NaCrHfS4 in P2/m / DFT (r2SCAN) / mean electron mass: 0.76 m_e
FeC6H2O4N2·2H2O in P-1 / r2SCAN+rVV10 / mean electron mass: 0.98 m_e
Cs6SI2Cl2 in C2/m / r2SCAN+rVV10 / mean electron mass: 0.54 m_e
PdNa2O2 in Cmc21 / DFT (r2SCAN) / mean electron mass: 1.80 m_e
In2Mg2SeS4 in P-3m1 / r2SCAN+rVV10 / mean electron mass: 0.21 m_e
CaOHCl in P3m1 / r2SCAN+rVV10 / mean electron mass: 0.44 m_e
orthorhombic CrBiO3 / r2SCAN+U / mean electron mass: 0.67 m_e
TlKCs2Cl4 in P2/m / r2SCAN+rVV10 / mean electron mass: 0.70 m_e